First-principles data

hexagonal WMo2C3 (P-62m)
functional: r²SCAN
unit cell dimension a: 5.042 Å
c-axis length: 2.825 Å

orthorhombic InGaS3 (Cmc2_1)
functional: r2SCAN+D3(BJ)
average volume per atom: 22.2 A^3/atom

tetragonal NiIn2Te4 (I-4), iodine-on-tellurium substitution, 1 in every 20 substituted
functional: HSEsol
total spin magnetic moment of the cell: 9 Bohr magnetons
largest local magnetic moment (spin contribution): 1.444 Bohr magnetons

monoclinic Mg2GeSi2O8 (C2/m)
functional: HSE06@PBE
theoretical VBM–CBM gap: 5.32 eV

tetragonal MgPd4Ag4 (I4/mmm)
functional: r²SCAN
theoretical VBM–CBM gap: 0.00 eV

Hg2Sb2O7 (Fd-3m), neutral O vacancy (4-fold site), 44-atom cell
functional: r2SCAN0
theoretical widest band gap in the vicinity of the Fermi level: 2.803 eV
theoretical E_LUMO − E_HOMO: 2.803 eV

Pb2STe (C2/m), (001) surface, 14.3 Å film
functional: HSE
ionisation energy: 4.31 eV

tetragonal MgCdSe2 (P-4m2), phosphorus-on-selenium substitution, 1 in every 16 substituted
functional: GGA-PBEsol
total spin magnetic moment of the cell: 0.974 Bohr magnetons
largest local magnetic moment (spin contribution): 0.239 Bohr magnetons

hexagonal Pd6SiSb2 (P-62m)
functional: r²SCAN
unit cell dimension a: 6.908 Å
c-axis length: 3.590 Å
volumetric mass density: 10.19 g cm⁻³
⟨d_NN⟩: 2.550 Å
separation of the closest pair of atoms: 2.463 Å

BaGd2PdO5 (P4/mbm), (101) surface, 4.4 Å film
functional: HSE
ionisation energy: 4.72 eV

rhombohedral V3Mn4Si (R-3m), lead-on-silicon substitution, 1 in every 4 substituted
functional: BEEF-vdW
N(E) within ~0.4 eV of E_F: 0.588 states/eV per atom
spin polarization near the Fermi level: -45.06 %
total spin magnetic moment of the cell: 4.097 Bohr magnetons
largest local magnetic moment (spin contribution): 0.756 Bohr magnetons

cubic MnIr3 (Pm-3m), (111) surface, thickness t = 4.4 Å
functional: vdW-DF-cx
remark: doubtful: it includes the strain energy of another functional's geometry
specific surface energy: 3.24 J m-2

monoclinic CsInBr2 (C2/c)
functional: GGA-PBEsol
ΔE_f: -1.29 eV/atom

In8TeS2Se5 (Pm)
functional: MACE-MPA-0+D3(BJ) (machine-learned potential)
remark: without LO-TO splitting
highest-frequency Γ mode without LO–TO splitting: 275 1/cm

orthorhombic HfAl3 (Fmmm)
functional: r²SCAN
remark: doubtful: two programs disagree under PBEsol
unit cell dimension a: 5.540 Å
unit-cell parameter b: 5.547 Å

diamond-cubic Ge (Fd-3m)
functional: GGA-PBEsol
N(E) within ~0.4 eV of E_F: 0.060 states/eV per atom

rhombohedral ScHfP2 (R-3m)
functional: SevenNet-l3i5 (machine-learned potential)
average volume per atom: 18.2 A^3/atom

CsCl-type FeSi, tin-on-silicon substitution, 1 in every 16 substituted
functional: r²SCAN
unit cell dimension a: 2.755 Å
mean distance between the dopant and its 8 nearest neighbours: 2.464 Å
per-atom volume change ΔV/V_0: 3.072 %

UV2O6 (P-31m), neutral V vacancy, 27-atom cell
functional: HSE
remark: doubtful
N(E) within ~0.4 eV of E_F: 0.056 states/eV per atom
spin polarization near the Fermi level: 91.64 %

rhombohedral Sn2Ge3SeTe4 (R3m), (11-20) surface, thickness t = 4.3 Å
functional: SCAN+rVV10
theoretical minimum direct band gap: 1.014 eV

rhombohedral Rb3K2CuP2 (R-3m)
functional: HISS
average volume per atom: 31.0 A^3/atom

Eu2CN2Cl2 (C2/m), (100) surface, 9.4 Å film
functional: GGA-PBEsol
⟨d_NN⟩: 2.005 Å
height difference between the highest and lowest nuclei in the film: 7.390 Å
separation of the closest pair of atoms: 1.235 Å

monoclinic Hf3Ti2S5Se5 (Cm), two-dimensional structure, 2L
functional: HSE06+D3(BJ)
theoretical VBM–CBM gap: 0.81 eV

4Hb-TaS2, antimony-on-tantalum substitution (site 1 of 2), 1 in every 12 substituted
functional: SevenNet-l3i5 (machine-learned potential)
remark: doubtful: it includes the strain energy of another functional's geometry
substitution energy E_sub: 3.49 eV

monoclinic Mg6TeSe5 (C2/m)
functional: r²SCAN
G_H: 43.12 GPa
E_VRH: 105.2 GPa
energy relative to the composition-weighted average of MgSe and MgTe in their Fm-3m forms: 19.14 meV atom⁻¹
isotropic Poisson ratio (VRH): 0.219
v_L (polycrystal): 5.277 km/s
transverse wave speed c_T in a polycrystalline solid: 3.164 km/s

RuCo2PtAl4, film, in (11-20) orientation,, ~8 Å thick ({110} of the parent cubic lattice), outermost Al replaced by Ge
functional: r²SCAN
E_vac − E_F: 4.81 eV

cubic Laves phase LaAl2 (Fd-3m), neutral vacant lanthanum site, aluminum-rich, 24 atoms/cell
functional: r2SCAN+SOC
energy of formation: 0.41 eV

orthorhombic Sc2InAlN4 (Pmm2), tin-on-scandium substitution (site 2 of 4), 12.5% Sn substitution
functional: r²SCAN
unit cell dimension a: 3.139 Å
unit-cell parameter b: 4.476 Å
c-axis length: 12.66 Å
mean distance between the dopant and its 6 nearest neighbours: 2.202 Å
per-atom volume change ΔV/V_0: 0.601 %

orthorhombic Co2Pd6Ni (Fmmm), (001) surface, thickness t = 11.4 Å
functional: HSE
remark: doubtful: the cells may be in different spin or electronic states, so their differences needn't come from the stated change
largest local magnetic moment (spin contribution): 2.507 Bohr magnetons

MoPt9In2 (P4/mmm), neutral Pt vacancy (site 2 of 4), 24-atom cell
functional: GGA-PBEsol
N(E) within ~0.4 eV of E_F: 0.612 states/eV per atom

HfFePd6 (P63/mmc), neutral Hf vacancy, 32-atom cell, from the pure elements
functional: r²SCAN
energy of formation: 4.39 eV

Y3RhGa3Sn2, film, in (10-10) orientation,, ≈12-Å-thick layer with the outermost Sn substituted by Pb, indices in the ordered crystal's lattice basis
functional: optB86b-vdW
N(E) within ~0.2 eV of E_F: 0.570 states/eV per atom